Calculated properties

Formula & Space group & observed & Theory & Result \\
\hline
monoclinic AmS₃ & P2₁/m, No. 11 & - & r2SCAN+rVV10 & sizes of spin moments (with spin-orbit coupling, Am) 5.44 μB; sizes of spin moments (with spin-orbit coupling, S) 0.16 μB \\
monoclinic vanadium(III) oxide & P2₁/c, No. 14 & V2O3 (R-3c): formation enthalpy -1219 kJ/mol (298 K) & r2SCAN+U & formation energy -2.4 eV/atom \\
Rb2Ag2PuS4 & C2/m & - & r2SCAN+rVV10 & magnetic moment 0.0 μB/atom \\
orthorhombic SrGdAuTe₃ & Cmcm, No. 63 & - & r2SCAN+rVV10 & electron density of states mass 1.2 m_e; effective density of conduction states at 300 K 3.1e+19 per cm³; distance to the next conduction band of its spin 0.30 eV; hole mass 0.42 m_e; hole density of states mass 0.55 m_e; effective density of valence states at 300 K 1e+19 per cm³ \\